Simulation summary

At the BEEF-vdW + harmonic transition-state theory on rescaled rev-vdW-DF2 geometries and vibrations level, inward diffusion of N at the Ru(10-10) surface (1.4 N atoms/nm², from its most stable site up to 2.15 Å deep to that 2.15 to 4.3 Å deep) shows a log10 k (k in s⁻¹) at 200 °C of -10.3, a log10 k (k in s⁻¹) at 300 °C of -6.3 and a log10 k (k in s⁻¹) at 400 °C of -3.5.

At the RPBE + harmonic transition-state theory on rescaled rev-vdW-DF2 geometries and vibrations level, out-diffusion of carbon at the (100) face of iridium (initial state: most stable subsurface site down to 2.15 Å, final state: most stable surface site, 1.7 C atoms nm⁻²) (remark: the real surface reconstructs, unlike this one) shows a log10 k (k in s⁻¹) at 200 °C of 12.1, a log10 k (k in s⁻¹) at 300 °C of 12.3 and a log10 k (k in s⁻¹) at 400 °C of 12.4.

According to RPBE + harmonic transition-state theory on rescaled rev-vdW-DF2 geometries and vibrations, F migration toward the Si-terminated (10$\bar{1}$2) face of TaSi$_{2}$ from below (initial state: most stable subsurface site down to 2.15 Å, final state: most stable surface site, 1.0 F atoms nm⁻²) (remark: not checked against measurements; a host atom moved far off its site) has a log10 k (k in s⁻¹) at 200 °C of 11.2, a log10 k (k in s⁻¹) at 300 °C of 11.5 and a log10 k (k in s⁻¹) at 400 °C of 11.7.

At the BEEF-vdW + harmonic transition-state theory on rescaled rev-vdW-DF2 geometries and vibrations level, out-diffusion of hydrogen at the (111) face of copper (the most weakly bound atom of an adsorbed layer of 9.9 H atoms/nm² (5 per cell), with the others left on the surface, from its most stable site 2.15 to 4.3 Å deep to that up to 2.15 Å deep, no tunneling) (remark: not checked against measurements) shows a log10 k (k in s⁻¹) at 200 °C of 9.4, a log10 k (k in s⁻¹) at 300 °C of 10.0 and a log10 k (k in s⁻¹) at 400 °C of 10.5.

At the r2SCAN+rVV10 + harmonic transition-state theory on rescaled rev-vdW-DF2 geometries and vibrations level, outward diffusion of H at the stepped Mo(321) surface (the most weakly bound atom of an adsorbed layer of 10.8 H atoms/nm² (6 per cell), with the others left on the surface, from its most stable site up to 2.15 Å deep to that on the surface, no tunneling) (remark: not checked against measurements; a lower route may have been missed) shows a log10 k (k in s⁻¹) at 200 °C of 10.4, a log10 k (k in s⁻¹) at 300 °C of 10.9 and a log10 k (k in s⁻¹) at 400 °C of 11.3.

At the transition-state theory on CCSD(T)//PBE0-D3(BJ) with Lindemann falloff level, the gas-phase reaction CH2CHOH → C2H2 + H2O (remark: the same calculation in ωB97M-V missed its lab check on main-group rates) shows a log10(k$_{uni}$/s⁻¹) at 300 °C, 100 Pa N$_{2}$ buffer gas of -16.5.

At the RPBE + harmonic transition-state theory on rescaled rev-vdW-DF2 geometries and vibrations level, inward diffusion of C at the Rh(100) surface (1.7 C atoms/nm², from its most stable site up to 2.15 Å deep to that 2.15 to 4.3 Å deep) shows a log10 k (k in s⁻¹) at 200 °C of -4.5, a log10 k (k in s⁻¹) at 300 °C of -1.4 and a log10 k (k in s⁻¹) at 400 °C of 0.7.

At the RPBE + harmonic transition-state theory on rescaled rev-vdW-DF2 geometries and vibrations level, inward diffusion of O at the Al-terminated γ-TiAl(110) surface (indices of the four-atom cell, 1.5 O atoms/nm², from its most stable site up to 2.15 Å deep to that 2.15 to 5 Å deep) (remark: not checked against measurements) shows a log10 k (k in s⁻¹) at 200 °C of -1.2, a log10 k (k in s⁻¹) at 300 °C of 1.3 and a log10 k (k in s⁻¹) at 400 °C of 3.0.

At the transition-state theory on r2SCAN+rVV10 level, the reaction B-N + H2O → B-OH + H-N of one molecule with one B-N bond in non-crystalline SiBCN with 8 atom % H (represented by Si$_{28}$B$_{24}$N$_{54}$C$_{8}$H$_{10}$) (for a typical B–N bond of 1.51 Å, with 2 N and 1 C neighbors on the attacked B and 1 B and 2 Si on the leaving N, whose other bonds make angles of 124° and 140° with this bond) (remark: not checked against measurements; the glass is a bond-switching model; this glass's gap and easiest reactions may be those of defects; no tunnelling or back reaction) shows a log10 of the reaction rate constant k in s⁻¹ at 400 °C, starting from the molecular precursor state beside the bond of 2.4, a log10(r/s⁻¹) for the per-bond rate r at 400 °C and an equilibrium gas pressure of 1 bar of -1.8, a log10 of the reaction rate constant k in s⁻¹ at 900 °C, starting from the molecular precursor state beside the bond of 6.6 and a log10(r/s⁻¹) for the per-bond rate r at 900 °C and an equilibrium gas pressure of 1 bar of 1.1.

At the transition-state theory on r2SCAN+rVV10 level, the reaction Si-H + HF → Si-F + H2 of one molecule with one Si-H bond in hydrogenated amorphous silicon carbon nitride (SiCN:H) with 39 at.% H (model composition Si$_{36}$N$_{22}$C$_{28}$H$_{54}$) (at one 1.49 Å Si–H bond selected for a low transition-state energy, attacked Si coordinated by 1 H, 2 N and 1 C, leaving H by 1 Si) (remark: not checked against measurements; the glass is a bond-switching model; other bonds change too; may be several orders of magnitude too high; the highest of 2 saddles; rough, as the saddle's unstable mode wasn't resolved; no tunnelling or back reaction) shows a log10 of the reaction rate constant k in s⁻¹ at 25 °C, starting from the molecular precursor state beside the bond of -1.9 and a log10(r/s⁻¹) for the per-bond rate r at 25 °C and an equilibrium gas pressure of 1 bar of -2.2.

According to rev-vdW-DF2 + harmonic transition-state theory, O penetration into NiSi(111) (Ni/Si termination) (axes b < a < c, the most weakly bound atom of an adsorbed layer of 5.2 O atoms/nm² (4 per cell), with the others left on the surface, from its most stable site up to 2.15 Å deep to that 2.15 to 4.3 Å deep) (remark: not checked against measurements; the layer reconstructs the surface, and other reconstructions may be lower; a lower route may have been missed) has a log10 k (k in s⁻¹) at 200 °C of -6.0, a log10 k (k in s⁻¹) at 300 °C of -2.6 and a log10 k (k in s⁻¹) at 400 °C of -0.2.

According to BEEF-vdW + harmonic transition-state theory on rescaled rev-vdW-DF2 geometries and vibrations, F penetration into IrAl(110) (Al/Ir termination) (2.0 F atoms/nm², from the lowest-energy site within 2.15 Å below the surface to the lowest-energy site at a depth of 2.15–4.3 Å) (remark: not checked against measurements; a whole plane shifted sideways, so it may depend on the slab's size) has a log10 k (k in s⁻¹) at 200 °C of 3.9, a log10 k (k in s⁻¹) at 300 °C of 5.4 and a log10 k (k in s⁻¹) at 400 °C of 6.5.